crystal  case  functional  remark  isotropic hyperfine parameter a(⁶⁹Ga) [MHz]  dipolar hyperfine coupling T(⁶⁹Ga) (A∥ = A_iso + 2T) [MHz]
hexagonal gallium nitride  manganese-tin pair (Mn_Ga–Sn_Ga), charge +1, spin 2, about C1 symmetry, nucleus: Ga with 4 N at 1.94 to 1.96 Å, 3.16 Å from the atom with the most spin  PBEsol on HSE06 geometries  the isotropic part lacks core polarization  20.5  1.43